Simulation summary

monoclinic CdSe2O5 [C2/c], As incorporated on the Se sublattice by derived from HSE06, and from the study of a defect (r²SCAN+rVV10, against HSE06's band edges, with one trapped carrier's self-interaction removed) -> distance of the dopant's acceptor level from the nearer band edge 1.90 eV
orthorhombic Y3NbO7 [C2221], Ca incorporated on the Y sublattice by derived from HSE06, and from the study of a defect (r²SCAN, against HSE06's band edges) -> distance of the dopant's acceptor level from the nearer band edge 0.97 eV
BeCdSi2As4 [I-4], B on Si's site by derived from HSE06 and from a hydrogen-like model (on r²SCAN's band mass) -> distance of the dopant's acceptor level from the nearer band edge 0.03 eV
tetragonal Zn2AsBr [I-42d], Li incorporated on the Zn sublattice by derived from HSE06, and from the study of a defect (r²SCAN+rVV10, against HSE06's band edges, with one trapped carrier's self-interaction removed) -> distance of the dopant's acceptor level from the nearer band edge 0.92 eV
tetragonal NaSr2Y2Ge2O8(AsO4) [I41/acd], Ga incorporated on the Ge sublattice by derived from HSE06, and from the study of a defect (r²SCAN, against HSE06's band edges, with one trapped carrier's self-interaction removed) -> distance of the dopant's acceptor level from the nearer band edge 1.72 eV
tetragonal Ba2MgH2Se2 [I4/mmm], K incorporated on the Ba sublattice by derived from HSE06, and from the study of a defect (r²SCAN, against HSE06's band edges) -> distance of the dopant's acceptor level from the nearer band edge 1.46 eV
triclinic Cs3RbTlAl3S8 [P-1], Be incorporated on the Al sublattice by derived from HSE06, and from the study of a defect (r²SCAN, against HSE06's band edges, with one trapped carrier's self-interaction removed) -> distance of the dopant's acceptor level from the nearer band edge 1.30 eV